Crystal, Symmetry, Case, Functional, Remark, Result
Sr3Al4O9, P-1, "neutral oxygen-site vacancy (VO), Wyckoff 2i, x = 0.03, y = 0.81, z = 0.37, oxygen-rich growth", r2SCAN meta-GGA, -, formation energy of the unrelaxed defect 6.56 eV; total magnetic moment change ΔM 0.0 μB
alpha-alumina, R-3c, gallium–carbon defect pair (GaAl–CAl), r2SCAN meta-GGA, C_Al–Ga_Al(-4) has rearranged away from the named sites; the host may rearrange around C_Al–Ga_Al(-4); C_Al–Ga_Al(-4) may not be converged; C_Al–Ga_Al(-5) can rearrange into a lower defect; C_Al–Ga_Al(-5) has rearranged away from the named sites; the host may rearrange around C_Al–Ga_Al(-5); some electrons of C_Al–Ga_Al(-5) may be the host's own; C_Al–Ga_Al(-5) may not be converged, (−4/−5) CTL above the VBM 7.23 eV
LaBi2O4I, P4/mmm, "(102) surface plane, terminated by O over O and LaBi2I, from the bulk band edges", HSE06 hybrid DFT, -, electron affinity (EA) 4.03 eV
Ag2CdSiTe4, I-42m, "fluorine-for-tellurium substitution (FTe), at the defect's most favorable μ limit", r²SCAN+rVV10 with HSE06 band edges, further charges may be stable, formation energy at the VBM for charge state +1 1.22 eV; formation energy at the VBM for charge state -1 3.15 eV